DFT results

Task: estimate the PBEsol result for Zn8S5Se3 [P3m1] (-2% biaxial strain in the (0001) plane).
Answer: hole mass (harmonic mean over directions) 0.384 m_e, energy relative to the unstrained cell 8.149 meV/atom and mean in-plane stress, positive in tension -3.123 GPa